Computed values

| Compound | Case | Method | Remark | Transition level above valence band of amorphous InGaZnO4 (0/-1) [eV] |
|---|---|---|---|---|
| Ga on Si's site near the interface of amorphous SiO2 on amorphous InGaZnO4 | 5.7 Å into the amorphous SiO2 from interface 2, at a site bonded to 4 O | TASK | one site in one model; one charge is only metastable; the same calculation in HSE06 missed its lab check | -0.03 |